{"compound": "low quartz (SiO2)", "system": "fluorine-on-oxygen substitution neighboring a tin-on-silicon substitution, minimum-energy configuration at every charge state", "method": "DD-r²SCAN", "remark": "not checked against measurements", "relaxation volume of the defect with charge 0 [Å³]": 31.9}
{"compound": "bcc W", "system": "palladium-vacancy complex, in the most stable geometry along its diffusion pathway", "method": "r2SCAN", "remark": "the same calculation in PBEsol missed its lab check", "relaxation volume ΔV_rel [Å³]": -6.8}
{"compound": "corundum (Al2O3)", "system": "carbon in an interstitial position, minimum-energy configuration at every charge state", "method": "HSE06", "remark": "a doubtful state; not checked against measurements", "relaxation volume ΔV_rel of the -1 charge state, Fermi energy at the valence band edge [Å³]": 12.9, "V_rel (q = -1, EF = CBM) [Å³]": 4.7}
{"compound": "hexagonal GeO2", "system": "palladium in an interstitial position, in the most stable geometry along its diffusion pathway", "method": "HSE06", "remark": "a rival form or path lies close; not checked against measurements", "relaxation volume of the defect with charge 0 [Å³]": 19.3}
{"compound": "alpha-Ge", "system": "divacancy (V2), minimum-energy configuration at every charge state", "method": "HSEsol", "remark": "the spin is unsure", "relaxation volume ΔV_rel of the -2 charge state, Fermi energy at the valence band edge [Å³]": -32.2, "V_rel (q = -2, EF = CBM) [Å³]": -47.9, "strain derivative of the defect formation energy, dE_f/dε, for biaxial tension in the (001) plane, q = -2, EF at the VBM [meV/%]": 198, "rate of change of the formation energy with uniaxial-stress tensile strain along [110], q = -2, Fermi energy at the valence band edge, lowest value over orientations [meV/%]": 71, "upper limit over orientations of the formation energy vs. tensile strain slope, uniaxial stress along [110], charge -2, Fermi energy at the valence band edge [meV/%]": 122}
{"compound": "zinc-blende InP", "system": "sulfur-on-phosphorus substitution neighboring hydrogen in an interstitial position, minimum-energy configuration at every charge state", "method": "r2SCAN", "remark": "the pair may not be bound", "relaxation volume ΔV_rel of the +2 charge state, Fermi energy at the valence band edge [Å³]": 18.3, "V_rel (q = +2, EF = CBM) [Å³]": 45.7, "minimum dE_f/dε over defect orientations for biaxial tensile strain in the (001) plane, q = +2, EF at the VBM [meV/%]": -72, "max. slope of formation energy vs. (001) biaxial tensile strain across orientational variants of the defect, q = +2, EF = VBM [meV/%]": -70, "rate of change of the formation energy with uniaxial-stress tensile strain along [110], q = +2, Fermi energy at the valence band edge, lowest value over orientations [meV/%]": -45, "upper limit over orientations of the formation energy vs. tensile strain slope, uniaxial stress along [110], charge +2, Fermi energy at the valence band edge [meV/%]": -25}
{"compound": "rhombohedral LaAlO3", "space_group": "R-3c", "system": "Sn on Al's site, in its lowest form at each charge", "method": "DD-r²SCAN", "remark": "rough, as the host's stress is far from linear; not checked against measurements", "relaxation volume ΔV_rel of the -1 charge state, Fermi energy at the valence band edge [Å³]": 22.8, "V_rel (q = -1, EF = CBM) [Å³]": 24.2, "strain derivative of the defect formation energy, dE_f/dε, for biaxial tension in the (001) plane, q = -1, EF at the VBM [meV/%]": -558, "rate of change of the formation energy with uniaxial-stress tensile strain along [100], q = -1, Fermi energy at the valence band edge, lowest value over orientations [meV/%]": -338, "upper limit over orientations of the formation energy vs. tensile strain slope, uniaxial stress along [100], charge -1, Fermi energy at the valence band edge [meV/%]": -28}
{"compound": "wurtzite AlN", "space_group": "P63mc", "system": "gallium-on-aluminum substitution neighboring a nitrogen interstitial, minimum-energy configuration at every charge state", "method": "HSE06", "remark": "not checked against measurements", "relaxation volume ΔV_rel of the +1 charge state, Fermi energy at the valence band edge [Å³]": 13.5, "V_rel (q = +1, EF = CBM) [Å³]": 20.5, "strain derivative of the defect formation energy, dE_f/dε, for biaxial tension in the (001) plane, q = +1, EF at the VBM [meV/%]": -160, "rate of change of the formation energy with uniaxial-stress tensile strain along [100], q = +1, Fermi energy at the valence band edge, lowest value over orientations [meV/%]": -77, "upper limit over orientations of the formation energy vs. tensile strain slope, uniaxial stress along [100], charge +1, Fermi energy at the valence band edge [meV/%]": -16}
{"compound": "HfZrO4", "space_group": "Pc", "system": "Ta on Hf's site next to Y on Zr's site, an ordered alloy, in its lowest form at each charge", "method": "HSE06", "remark": "not checked against measurements", "relaxation volume ΔV_rel of the -1 charge state, Fermi energy at the valence band edge [Å³]": 5.1, "V_rel (q = -1, EF = CBM) [Å³]": 3.3}
{"compound": "CaF2", "space_group": "Fm-3m", "system": "La on Ca's site next to a vacancy of F, in its lowest form at each charge", "method": "r2SCAN", "remark": "not checked against measurements", "relaxation volume ΔV_rel of the +1 charge state, Fermi energy at the valence band edge [Å³]": 10.5, "V_rel (q = +1, EF = CBM) [Å³]": 21.2}
{"compound": "monoclinic ZrO2", "space_group": "P21/c", "system": "Ge on Zr's site next to Ta on Zr's site, in its lowest form at each charge", "method": "DD-r²SCAN", "remark": "not checked against measurements", "relaxation volume ΔV_rel of the +1 charge state, Fermi energy at the valence band edge [Å³]": -8.5, "V_rel (q = +1, EF = CBM) [Å³]": -8.2, "strain derivative of the defect formation energy, dE_f/dε, for biaxial tension in the (001) plane, q = +1, EF at the VBM [meV/%]": 328, "rate of change of formation energy with axial tensile strain, stress applied along [100] only, charge +1, electron chemical potential at the valence band maximum [meV/%]": 96}
{"compound": "B4 ZnO", "system": "fluorine-on-oxygen substitution neighboring a tin-on-zinc substitution, minimum-energy configuration at every charge state", "method": "DD-r²SCAN", "remark": "not checked against measurements", "relaxation volume ΔV_rel of the +1 charge state, Fermi energy at the valence band edge [Å³]": 11.6, "V_rel (q = +1, EF = CBM) [Å³]": 14.1, "strain derivative of the defect formation energy, dE_f/dε, for biaxial tension in the (001) plane, q = +1, EF at the VBM [meV/%]": -155, "rate of change of the formation energy with uniaxial-stress tensile strain along [100], q = +1, Fermi energy at the valence band edge, lowest value over orientations [meV/%]": -55, "upper limit over orientations of the formation energy vs. tensile strain slope, uniaxial stress along [100], charge +1, Fermi energy at the valence band edge [meV/%]": -17}
{"compound": "4H-SiC", "space_group": "P63mc", "system": "phosphorus-on-carbon substitution neighboring a scandium-on-silicon substitution, minimum-energy configuration at every charge state", "method": "HSE06", "remark": "not checked against measurements", "relaxation volume ΔV_rel of the +1 charge state, Fermi energy at the valence band edge [Å³]": 19.5, "V_rel (q = +1, EF = CBM) [Å³]": 19.8, "strain derivative of the defect formation energy, dE_f/dε, for biaxial tension in the (001) plane, q = +1, EF at the VBM [meV/%]": -664, "rate of change of the formation energy with uniaxial-stress tensile strain along [100], q = +1, Fermi energy at the valence band edge, lowest value over orientations [meV/%]": -264, "upper limit over orientations of the formation energy vs. tensile strain slope, uniaxial stress along [100], charge +1, Fermi energy at the valence band edge [meV/%]": -259}
{"compound": "monoclinic HfO2", "system": "niobium-on-hafnium substitution neighboring a strontium-on-hafnium substitution, minimum-energy configuration at every charge state", "method": "HSE06", "remark": "not checked against measurements", "relaxation volume ΔV_rel of the -2 charge state, Fermi energy at the valence band edge [Å³]": 11.8, "V_rel (q = -2, EF = CBM) [Å³]": 11.6}
{"compound": "alpha-GaN", "system": "sulfur-on-nitrogen substitution neighboring hydrogen in an interstitial position, minimum-energy configuration at every charge state", "method": "DD-r²SCAN", "remark": "the pair may not be bound; not checked against measurements", "relaxation volume ΔV_rel of the +2 charge state, Fermi energy at the valence band edge [Å³]": 17.0, "V_rel (q = +2, EF = CBM) [Å³]": 29.1, "strain derivative of the defect formation energy, dE_f/dε, for biaxial tension in the (001) plane, q = +2, EF at the VBM [meV/%]": -367, "rate of change of the formation energy with uniaxial-stress tensile strain along [100], q = +2, Fermi energy at the valence band edge, lowest value over orientations [meV/%]": -156, "upper limit over orientations of the formation energy vs. tensile strain slope, uniaxial stress along [100], charge +2, Fermi energy at the valence band edge [meV/%]": -106}
{"compound": "zinc-blende ZnS", "system": "chlorine in an interstitial position, in the most stable geometry along its diffusion pathway", "method": "PBEsol", "remark": "a rival form or path lies close; not checked against measurements", "relaxation volume ΔV_rel of the +1 charge state, Fermi energy at the valence band edge [Å³]": 28.6, "V_rel (q = +1, EF = CBM) [Å³]": 37.3}
{"compound": "cubic BAs", "space_group": "F-43m", "system": "interstitial N, in the lowest form on its migration path", "method": "HSE06", "remark": "not checked against measurements", "relaxation volume ΔV_rel of the +1 charge state, Fermi energy at the valence band edge [Å³]": 12.7, "V_rel (q = +1, EF = CBM) [Å³]": 11.7}
{"compound": "zinc-blende GaAs", "space_group": "F-43m", "system": "arsenic-on-gallium antisite defect neighboring a beryllium-on-gallium substitution, minimum-energy configuration at every charge state", "method": "DD-r²SCAN", "relaxation volume ΔV_rel of the +1 charge state, Fermi energy at the valence band edge [Å³]": -7.6, "V_rel (q = +1, EF = CBM) [Å³]": 10.6, "minimum dE_f/dε over defect orientations for biaxial tensile strain in the (001) plane, q = +1, EF at the VBM [meV/%]": 39, "max. slope of formation energy vs. (001) biaxial tensile strain across orientational variants of the defect, q = +1, EF = VBM [meV/%]": 44, "rate of change of the formation energy with uniaxial-stress tensile strain along [110], q = +1, Fermi energy at the valence band edge, lowest value over orientations [meV/%]": 19, "upper limit over orientations of the formation energy vs. tensile strain slope, uniaxial stress along [110], charge +1, Fermi energy at the valence band edge [meV/%]": 22}
{"compound": "zircon-type HfSiO4", "system": "lanthanum-on-hafnium substitution neighboring an oxygen monovacancy, minimum-energy configuration at every charge state", "method": "HSE06", "remark": "not checked against measurements", "relaxation volume ΔV_rel of the -1 charge state, Fermi energy at the valence band edge [Å³]": 12.4, "V_rel (q = -1, EF = CBM) [Å³]": 8.4, "strain derivative of the defect formation energy, dE_f/dε, for biaxial tension in the (001) plane, q = -1, EF at the VBM [meV/%]": -227, "rate of change of the formation energy with uniaxial-stress tensile strain along [100], q = -1, Fermi energy at the valence band edge, lowest value over orientations [meV/%]": -137, "upper limit over orientations of the formation energy vs. tensile strain slope, uniaxial stress along [100], charge -1, Fermi energy at the valence band edge [meV/%]": -79}
{"compound": "tetragonal ZrSiO4", "space_group": "I41/amd", "system": "fluorine-on-oxygen substitution neighboring a lanthanum-on-zirconium substitution, minimum-energy configuration at every charge state", "method": "DD-r²SCAN", "remark": "not checked against measurements", "relaxation volume ΔV_rel of the +1 charge state, Fermi energy at the valence band edge [Å³]": 18.0, "V_rel (q = +1, EF = CBM) [Å³]": 22.3}
{"compound": "β-Ga2O3", "system": "zinc-on-gallium substitution neighboring an oxygen monovacancy, minimum-energy configuration at every charge state", "method": "HSE06", "remark": "not checked against measurements", "relaxation volume ΔV_rel of the -1 charge state, Fermi energy at the valence band edge [Å³]": 0.2, "V_rel (q = -1, EF = CBM) [Å³]": -7.2, "strain derivative of the defect formation energy, dE_f/dε, for biaxial tension in the (001) plane, q = -1, EF at the VBM [meV/%]": 43, "rate of change of formation energy with axial tensile strain, stress applied along [100] only, charge -1, electron chemical potential at the valence band maximum [meV/%]": -43}
{"compound": "bixbyite In2O3", "space_group": "Ia-3", "system": "interstitial Ni, in the lowest form on its migration path", "method": "PBEsol", "remark": "not checked against measurements", "relaxation volume ΔV_rel of the +2 charge state, Fermi energy at the valence band edge [Å³]": 6.9, "V_rel (q = +2, EF = CBM) [Å³]": 17.5}
{"compound": "cubic NiAl", "space_group": "Pm-3m", "system": "iodine hopping between interstitial positions, I kicks out a host Al in its rest configuration, highest-energy saddle point for 3D diffusion, 8×Ni and 6×Al around I, displaced host Al and Ni", "method": "r2SCAN", "remark": "rough, from a coarse k-mesh", "relaxation volume ΔV_rel [Å³]": 38.3}
{"compound": "B1 MgO", "system": "sodium-on-magnesium substitution neighboring a scandium-on-magnesium substitution, minimum-energy configuration at every charge state", "method": "r2SCAN", "remark": "not checked against measurements", "relaxation volume of the defect with charge 0 [Å³]": 8.3, "(dE_f/dε_∥)_min over orientations, (001) biaxial strain, tension positive, q = 0 [meV/%]": -123, "largest (most positive or least negative) strain derivative of the formation energy among defect orientations, (001) biaxial tension, q = 0 [meV/%]": -113, "strain derivative of the defect formation energy for uniaxial stress along [110] (tensile strain positive), charge state 0, minimum over defect orientations [meV/%]": -58, "dE_f/dε for uniaxial stress ∥ [110] (ε > 0 in tension, q = 0, max. over orientations) [meV/%]": -53}